DFT results

crystal  space group  system  method  remark  result
amorphous HfO2 on amorphous InGaZnO4  -  O atom (bonded to 4 Hf at 2.11 to 2.36 Å; 2.7 Å from the defect's centre; 3.4 Å into the amorphous HfO2 from the interface) at an O vacancy (charge +2; 1.9 Å into the amorphous HfO2 from the interface) in a stack  r2SCAN ΔSCF on HSE06 geometries  atoms' shifts narrowly missed their lab check; one small model of the interface; includes a wider rearrangement of the stack; atoms move off their sites; the defect has rebonded away from its first site  O 1s binding energy shift relative to the average inside the defect-free amorphous HfO2 0.14 eV
product complex of the gas-phase ligand exchange Cu(dmap)2 + AlH(CH3)2 → CuH(dmap) + Al(dmap)(CH3)2  -  doublet; dmap: 1-dimethylamino-2-propoxide  ωB97M-V//ωB97X-D3(BJ)  not checked against measurements  enthalpy minus the summed enthalpies of the isolated reactants, all at 298 K -260.5 kJ mol⁻¹
amorphous In-Ga mixed oxide with a molar In-to-Ga ratio of 2:1  -  In atom (with a share of the trapped electrons; neighbours O at 2.07, 2.19, 2.39, 2.43 and 2.49 Å; nearest metal Ga at 2.71 Å; 2.65 Å from the defect) at interstitial H (charge -1; as a hydroxyl; nearest metals Ga at 2.3 Å, Ga at 2.4 Å, In at 2.6 Å, In at 2.8 Å and Ga at 3.0 Å)  HSE06 ΔSCF on r2SCAN geometries  not checked against measurements; a learned potential made the glass; it may ionize in a larger cell; metals trap two of the electrons, and in HSE06 such forms are almost never as stable as charge +1; includes a lasting rearrangement of the glass; without the cell's charged background, about 0.2 eV higher per unit of positive charge  In 3d BE shift vs. mean In BE of the defect-free film -0.66 eV
zinc-blende silicon carbide  -  Mn dopant on a Si site, neutral defect with 3 unpaired electrons, concentration 1 × 10²⁰ cm⁻³  r2SCAN + T-matrix and Boltzmann transport  this method missed its lab check; leaves out scattering by the defect's spin or reorientation; rough, as its electronic state depends on the k-points; rough, as an atom is too loosely held to be harmonic; sensitive to a small gap between the defect's levels  avg. phonon-defect scattering rate (ΔM only, f = 2 THz) 0.065 ns⁻¹; avg. phonon-defect scattering rate (ΔM only, f = 3 THz) 0.39 ns⁻¹; avg. phonon-defect scattering rate (ΔM only, f = 4 THz) 1.6 ns⁻¹; avg. phonon-defect scattering rate (ΔM only, f = 6 THz) 19 ns⁻¹; avg. phonon-defect scattering rate (ΔM only, f = 8 THz) 95 ns⁻¹; avg. phonon-defect scattering rate (ΔM only, f = 12 THz) 40 ns⁻¹
α-cristobalite SiO2(101) surface with 4.9 single silanol groups per nm²  -  surface O atom (bonded to H and Si, and to Hf of the adsorbate; 0.1 Å above the adsorbate-free surface's top heavy atom) beside the adsorbed product of the step O-Hf(NEtMe)3* + HCOOH → O-Hf(NEtMe)2(O2CH)* + HNEtMe (earlier: Hf(NEtMe)4 binds at O-H and loses NEtMe as HNEtMe), adsorbate coverage of 0.61 per nm²  r2SCAN+rVV10  the product may have lower forms  bond length d(O-H) 0.96 angstrom; bond length d(O-Si) 1.67 angstrom; O–Hf bond length to the adsorbate 2.47 angstrom
non-crystalline In–Ga–Zn oxide with [In]:[Ga]:[Zn] = 2:1:2  -  Zn atom (bonded to 4 O at 1.87 to 2.00 Å), undefected host, quenched structure no. 7  r2SCAN with semicore states  such values missed their lab check; a learned potential made the glass; the sign means little, as η is near 1  ⁶⁷Zn quadrupole coupling C_Q (eQV_zz/h) 19.2 MHz
amorphous In-Ga-Zn oxide (In:Ga:Zn = 2:1:1)  -  O atom (bonded to 1 In, 1 Ga and 1 Zn at 1.83 to 2.10 Å), defect-free, quenched sample 8  LAK on r2SCAN geometries  such values missed their lab check; a learned potential made the glass  C_Q(¹⁷O) 5.12 MHz
the reaction Al(CH3)3* → Al(CH3)2* + CH3* on Al-terminated Al3Ta(110) precovered with 8.6 Cl per nm²  -  1.4 nm² cell  harmonic transition-state theory on rev-vdW-DF2  this method missed its lab check on clean surfaces' barriers; the layer has a lower arrangement that the search missed; the surface itself rearranges; counts from the reactant's rearranged layer; the top may be too high, as its layer is in a higher form than the reactant's; may include a further rebuilding of the surface; any barrier to entering the layer is left out; only an estimate, as no saddle converged  log10 of the reactive sticking coefficient at 300 °C, neglecting site blocking by the layer -8.4
isolated Al adatom on Ir(111) at an A step (square microfacet)  -  -  RPBE  the same calculation in r2SCAN+rVV10 missed its lab check on barriers  terrace hopping barrier, upper terrace 0.222 eV; step-edge diffusion barrier (hopping along the step's foot) 0.794 eV; hopping barrier for interlayer transport down the step, measured from the upper-edge site 0.175 eV; ΔEES for the hopping mechanism, ETS(descent) − ETS(terrace) -0.015 eV; energy barrier for an adatom at the upper step edge to descend by exchange with a step-edge atom 0.521 eV; excess energy of the exchange-descent transition state over the terrace-diffusion transition state 0.331 eV
initially bare tetragonal SrTiO3(001), TiO2-ended, after replacing 14.9 O per nm² by S  -  reaction O(surface) + 1/2 S2(g) → S(surface) + 1/2 O2(g), lateral cell area of 1.21 nm²  r2SCAN+rVV10  not checked against measurements; a rebuilt layer, which a real surface needn't reach  average reaction energy from zero to this coverage 1.92 eV
Ge(001) surface with a 2×1 surface unit cell and H termination  -  reaction GaCH3(g) + H* → GaH(CH3)* (insertion in a surface bond) at a surface Ge atom, 2.56 nm² slab cell  r2SCAN+rVV10  -  zero-point correction to Ea from the adsorbed state -0.03 eV; zero-point vibrational contribution to the energy of the activated complex, relative to the separated reactants 0.01 eV; zero-point vibrational contribution to ΔE_ads in the pre-reaction state 0.04 eV; change in the product's energy relative to the separated reactants on including ZPE 0.06 eV
near-interfacial V_O defect with one H atom added, a-Al2O3 on a-SiO2  -  in the amorphous Al2O3, 5.2 Å away from interface 1  HSE06 hybrid DFT  one site in one model; a metastable level; the glass itself may hold the carrier; this method missed its lab check  Et − Ev (0/-1), a-Al2O3 4.69 eV
cubic gallium(III) arsenide  -  complex of interstitial H and As on the Ga site, charge 0, spin 1/2, about C3v symmetry, nucleus: Ga with 4 As at 2.44 to 2.45 Å, 2.45 Å from the atom with the most spin, mean of 6 alike  HSE06 hybrid DFT  this charge is never the stable one; rough, as it's sensitive to the k-mesh; the isotropic part lacks core polarization  smallest-magnitude principal value of the ⁶⁹Ga hyperfine tensor -12.4 MHz; ⁶⁹Ga principal hyperfine coupling constant (second largest in magnitude) -13.6 MHz; principal value of A(⁶⁹Ga) with the greatest magnitude -14.7 MHz
bare W(110)  -  C atom (bonded to H, 2 C and Mg; one of 2 alike) of intact adsorbed MgCp2, coverage 0.88 per nm²  PBEsol ΔSCF on r2SCAN+rVV10 geometries  its lab check passed, but had no case like this; partly dissociated, with a bond stretched by over 18%  C 1s BE (vs. EF, one-point calibration to experiment) 284.39 eV
cyclo[C(CH3)(NCH3)N(CH3)SiH]_ad → SiHC(CH3)(NCH3)2_ad on the (111) surface of Ni  -  -  harmonic transition-state theory on RPBE//rev-vdW-DF2  only an estimate, as no saddle converged; further bonds break past the saddle  lg(k_fwd/s⁻¹) at 200 °C -5.4; lg(k_fwd/s⁻¹) at 300 °C -2.3; lg(k_fwd/s⁻¹) at 400 °C 0.0; log₁₀ of the backward rate constant kb (s⁻¹) at 300 °C 5.8
bare r-TiO2(110) (rutile phase)  -  C atom (in C3H9Si; bonded to 3 H and Si; C-Si 1.87 Å) of the adsorbed product of the step SiMe3(NMe2) → SiMe3* + NMe2*, adsorbate coverage of 0.87 per nm²  PBEsol ΔSCF on r2SCAN+rVV10 geometries  not checked against measurements; the product may have lower forms  binding-energy offset of the C 1s XPS peak from that of C bonded to 3 H and one Si in gas-phase N-(trimethylsilyl)dimethylamine 0.01 eV
N2O(a) → NO(a) + N(a) on Rh(111) precovered with 1.3 hexafluoroacetylacetonato ligands/nm²  -  1.57 nm² cell, hfac: hexafluoroacetylacetonate  harmonic transition-state theory on RPBE//rev-vdW-DF2  the reactant is unbound in this method, so this means little  lg(k_fwd/s⁻¹) at 200 °C 9.2; lg(k_fwd/s⁻¹) at 300 °C 9.8; lg(k_fwd/s⁻¹) at 400 °C 10.2
amorphous In-Ga mixed oxide with a molar In-to-Ga ratio of 1:5  -  O atom (bonded to 1 In and 2 Ga at 1.81 to 2.13 Å), undefected host, quenched structure no. 8  r2SCAN with semicore states  such values missed their lab check; a learned potential made the glass  C_Q(¹⁷O) 7.29 MHz
c-silicon  -  Cd at a substitutional site, total magnetic moment 1 μB for q = -1 and 0 μB for q = -2  HSE06 hybrid DFT  -  total mass-weighted distortion ΔQ (-1/-2) 1.48 amu^½ Å; max. atomic displacement, -1/-2 0.08 angstrom
Mo((CH3)3CN)2Cl2* → Mo((CH3)3CN)2Cl* + Cl* over Mo(110) at 14.3 preadsorbed Al per nm²  -  simulation cell of 1.75 nm² in the surface plane  rev-vdW-DF2  this method missed its lab check on clean surfaces' barriers; an adsorbed state may be short-lived; it may split as it lands  Ea from the adsorbed reactant 0.06 eV
beta-gallia  C2/m, #12  complex of a Fe dopant on a Ga site and a Ca dopant on a Ga site, ground-state structure at each charge state q  HSE06 hybrid DFT  not checked against measurements  V_rel (q = 0) 11.2 Å^3
ordered Ga0.875Al0.125As  F-43m, #216  Ba dopant on a Ga site, ordered alloy, 24g site, 4 As neighbours at a mean 2.46 Å  HSE06 hybrid DFT  not checked against measurements  emission bandwidth at 300 K for electron capture by a center of charge 0 0.31 eV
As dangling-bond site (back-bonded to one As, one Ga and one In) with the As replaced by Se, near the Al2O3/As-terminated In0.5Ga0.5As(001) interface  -  0.9 Å into the In0.5Ga0.5As from its upper (001) interface with Al2O3, arsenic-terminated (interface 1)  HSE06 hybrid DFT  one site in one model  net spin polarization N↑ − N↓ in charge state 0 0.00 μB; shortest interatomic distance from the Se atom to a bonded neighbour, As, charge state 0 2.518 angstrom; intrinsic atomic orbital (IAO) partial charge of Se in charge state 0 -0.15 e
gaseous MnCp(CO)(N2)  -  name: carbonyl(cyclopentadienyl)(dinitrogen)manganese  B2GP-PLYP-D3(BJ)//ωB97X-D3(BJ)  the singlet is spin-contaminated, so the true gap may differ much; a ground state's spin is unsure; spin-contaminated  singlet–triplet splitting ΔEST (singlet minus triplet, no ZPE) -0.18 eV
amorphous In-Zn oxide (In:Zn = 1:5)  -  O atom (bonded to 2 In and 2 Zn at 1.98 to 2.18 Å), defect-free, quenched sample 4  r2SCAN with semicore states  such values missed their lab check; a learned potential made the glass  C_Q(¹⁷O) 2.72 MHz
additional Sb atom in organosilicate glass (SiCOH) containing one CH3 group for every three Si  -  lowest-energy site per supercell, averaged over supercells  DD-PBE0 on r2SCAN geometries  not checked against measurements; the glass is a bond-switching model  (2+/+) level relative to the valence band maximum 2.96 eV; (+/0) level relative to the valence band maximum 4.85 eV; (0/-) level relative to the valence band maximum 7.45 eV
SiH(CH3)3* → Si(CH3)3* + H* step on ruthenium(0001) carrying 3.1 preadsorbed N,N'-dimethylacetamidinate (Me-amd) ligands per nm²  -  1.59 nm² cell, Me-amd: N,N'-dimethylacetamidinate  optB88-vdW//rev-vdW-DF2  the same calculation in rev-vdW-DF2 missed its lab check on clean surfaces' barriers; the barrier may be too high, as the path starts above the reactants' lowest state  Ea from the adsorbed reactant 1.22 eV; apparent activation energy relative to the gas-phase reactant 0.67 eV
normal spinel magnesium aluminum oxide  -  interstitial W, atoms exchanged with reservoirs of the pure elements  HSE06 hybrid DFT  a lower state may be missing; a hybrid suits this metal reservoir poorly; not checked against measurements  defect formation energy ΔHD,q (q = 0, EF = EV) 12.88 eV; defect formation energy ΔHD,q (q = -1, EF = EV) 19.28 eV; defect formation energy ΔHD,q (q = -2, EF = EV) 26.02 eV; defect formation energy ΔHD,q (q = -3, EF = EV) 33.20 eV
the reaction SiH2F2* → SiHF2* + H* on Si-terminated HfSi(210) (axes b < c < a)  -  -  RPBE//rev-vdW-DF2  not checked against measurements  reaction energy relative to isolated adsorbed species, without coadsorbate interactions 0.38 eV
Hf(NMe2)4 adsorbed on hydroxylated monoclinic ZrO2(-111), with 2.3 terminal OH, 2.3 bridging OH and 2.3 H2O per nm²  -  coverage 0.75 per nm², reacted: HfC8H25N4 (with H from the surface, on O and Zr)  r2SCAN+rVV10  not checked against measurements; other products may be lower  E_ads for reactive adsorption from the gas phase (negative if exothermic) -3.31 eV
the gas-phase dissociative ionization e⁻ + Y(NH2)(NEtMe)2 → Y(NH2)(NEtMe) + NEtMe⁺ (rearranged) + 2 e⁻  -  -  B2GP-PLYP-D3(BJ)//ωB97X-D3(BJ)  not checked against measurements  thermodynamic threshold energy at 0 K 8.77 eV
cubic yttrium(III) oxide  -  complex of a Hf dopant on an Y site and a F dopant on an O site, ground-state structure at each charge state q  DD-r2SCAN  the pair may not be bound; not checked against measurements  lowest of the three principal elastic dipole components, charge +2, Fermi level pinned to the VBM (positive = lattice dilation) -6.0 eV; median eigenvalue of Pij for q = +2 and EF = Ev (positive = lattice expansion) -5.4 eV; most positive principal value of the elastic dipole tensor for charge state +2, Fermi level pinned at the VBM (positive for an expansive defect) -4.3 eV